At the PBE level, monoclinic ordered Cs0.5K0.5I0.5Br0.5 (space group C2/m, No. 12) shows a density of 2.66 g/cm³, an energy above competing phases of 55 meV/atom and a cohesive energy of 2.69 eV/atom.

At the r²SCAN level, orthorhombic magnesium hafnium oxide Mg2HfO4 (space group Imma, No. 74) shows a density of 5.90 g/cm³, an energy above competing phases of 66 meV/atom and a cohesive energy of 6.28 eV/atom.

According to r²SCAN, triclinic Mg3SiS4Br2 (space group P-1, No. 2) has a density of 2.97 g/cm³ and a cohesive energy of 3.84 eV/atom.

At the r²SCAN level, monoclinic lithium iridium oxide Li3IrO4 (space group C2/m, No. 12) shows a density of 6.39 g/cm³ and a cohesive energy of 4.56 eV/atom.

At the r²SCAN level, orthorhombic LuMgAl intermetallic (space group Imma, No. 74) shows a density of 5.82 g/cm³, an energy above competing phases of 39 meV/atom, a cohesive energy of 3.47 eV/atom and a states at Fermi level of 0.63 per eV per atom.

According to r²SCAN, Ba5PdSn2 (space group Fmmm) has a density of 5.22 g/cm³, an energy above competing phases of 64 meV/atom, a cohesive energy of 3.26 eV/atom and a states at Fermi level of 0.61 per eV per atom.

According to PBE, orthorhombic lanthanum aluminum sulfide LaAlS3 (space group Cmcm, No. 63) (spin polarisation off) has a density of 4.25 g/cm³ and a cohesive energy of 4.97 eV/atom.

According to PBE, orthorhombic dysprosium nickel germanide DyNiGe2 (space group Immm, No. 71) has a density of 8.55 g/cm³, an energy above competing phases of -17 meV/atom and a states at Fermi level of 0.40 per eV per atom.

At the r²SCAN+rVV10 level, trigonal Hf3Te2S4 (space group P-3m1, No. 164) shows a density of 6.82 g/cm³, an energy above competing phases of 37 meV/atom, a cohesive energy of 5.65 eV/atom and a states at Fermi level of 0.18 per eV per atom.

According to r²SCAN+rVV10, CoTaTe2 (space group P21/c) has a density of 9.00 g/cm³, a cohesive energy of 4.89 eV/atom and a states at Fermi level of 0.21 per eV per atom.

At the r²SCAN level, monoclinic rubidium zinc phosphate (space group P2_1, No. 4) shows a density of 3.81 g/cm³, an energy above competing phases of -63 meV/atom and a cohesive energy of 4.74 eV/atom.

At the r²SCAN level, tetragonal sodium molybdenum palladium arsenide Na2MoPdAs2 (space group P-4m2, No. 115) shows a density of 5.50 g/cm³, an energy above competing phases of -1 meV/atom, a cohesive energy of 3.41 eV/atom and a states at Fermi level of 0.32 per eV per atom.

At the r²SCAN level, hexagonal magnesium cobalt nickel boride MgCoNi2B2 (space group P6_222, No. 180) shows a density of 6.31 g/cm³, an energy above competing phases of 12 meV/atom, a cohesive energy of 5.00 eV/atom and a states at Fermi level of 0.18 per eV per atom.

According to r²SCAN, rhombohedral lithium strontium arsenide Li4SrAs2 (space group R-3m, No. 166) has a density of 3.28 g/cm³, an energy above competing phases of -12 meV/atom and a cohesive energy of 2.98 eV/atom.

At the r²SCAN level, monoclinic Na2GeTaO5F (space group Pc, No. 7) shows a density of 5.94 g/cm³, an energy above competing phases of 77 meV/atom and a cohesive energy of 5.42 eV/atom.

According to r²SCAN+U, orthorhombic magnesium nickel iron oxide Mg2NiFeO4 (space group Imma, No. 74) has a density of 4.96 g/cm³ and an energy above competing phases of 47 meV/atom.

According to r²SCAN, tetragonal sodium mercury fluoride NaHg4F5 (space group I4/mmm, No. 139) has a density of 9.02 g/cm³, an energy above competing phases of 93 meV/atom and a cohesive energy of 2.32 eV/atom.

According to r²SCAN, triclinic Hg2CdO6S (space group P-1, No. 2) has a density of 7.21 g/cm³, an energy above competing phases of -31 meV/atom and a cohesive energy of 3.31 eV/atom.

According to r²SCAN+rVV10, monoclinic calcium lutetium telluride CaLu2Te4 (space group C2/m, No. 12) has a density of 6.37 g/cm³ and a cohesive energy of 4.70 eV/atom. When CaLu2Te4 (rhombohedral) is measured, the density is 6.42 g/cm³.

According to r²SCAN, monoclinic sodium manganese bismuth phosphide Na3Mn3BiP2 (space group C2/m, No. 12) has a density of 4.38 g/cm³, an energy above competing phases of 27 meV/atom and a cohesive energy of 3.01 eV/atom.

At the r²SCAN level, rhombohedral AgAsSe2 (space group R-3m, No. 166) shows a density of 6.59 g/cm³, an energy above competing phases of 69 meV/atom and a cohesive energy of 2.78 eV/atom.

At the r²SCAN level, tetragonal calcium manganese silicide CaMn2Si2 (space group I4/mmm, No. 139) shows a density of 3.89 g/cm³, an energy above competing phases of -22 meV/atom, a cohesive energy of 4.07 eV/atom and a states at Fermi level of 0.33 per eV per atom.

According to r²SCAN, cubic NaCs2SbBr6 (space group Fm-3m, No. 225) has a density of 4.02 g/cm³, an energy above competing phases of 11 meV/atom and a cohesive energy of 2.80 eV/atom.

At the vdW-DF3-opt2 level, K3AuSn2O3 (space group P-3m1) shows a density of 4.67 g/cm³ and an energy above competing phases of 46 meV/atom.

At the r²SCAN+rVV10 level, monoclinic TcOCl2·2H2O (space group C2/m, No. 12) shows a density of 3.00 g/cm³, an energy above competing phases of 35 meV/atom and a cohesive energy of 3.85 eV/atom.

At the r²SCAN level, orthorhombic manganese cobalt germanide Mn4Co2Ge3 (space group Ima2, No. 46) shows a density of 7.49 g/cm³, an energy above competing phases of 18 meV/atom, a cohesive energy of 3.99 eV/atom and a states at Fermi level of 0.36 per eV per atom.

According to r²SCAN+U, monoclinic copper cobalt oxide Cu2Co9O11 (space group C2/m, No. 12) has a density of 6.45 g/cm³.

According to r²SCAN, rhombohedral thallium calcium fluoride Tl4Ca3F12 (space group R-3m, No. 166) has a density of 5.55 g/cm³, an energy above competing phases of 55 meV/atom and a cohesive energy of 4.32 eV/atom.

According to r²SCAN, monoclinic Cs2SrPbSn3 intermetallic (space group P2_1/m, No. 11) has a density of 5.01 g/cm³, an energy above competing phases of 13 meV/atom and a cohesive energy of 2.73 eV/atom.

At the r²SCAN level, tetragonal ordered Mg0.5Cd0.5Pd (space group P4/mmm, No. 123) shows a density of 8.92 g/cm³, a cohesive energy of 3.34 eV/atom and a states at Fermi level of 0.24 per eV per atom.

At the r²SCAN level, tetragonal magnesium iron germanide MgFeGe (space group P4/nmm, No. 129) shows a density of 5.28 g/cm³, an energy above competing phases of 43 meV/atom, a cohesive energy of 3.58 eV/atom and a states at Fermi level of 0.41 per eV per atom.

At the r²SCAN level, trigonal Na3AlB2O6 (space group P-3m1, No. 164) shows a density of 2.80 g/cm³, an energy above competing phases of 52 meV/atom and a cohesive energy of 5.53 eV/atom.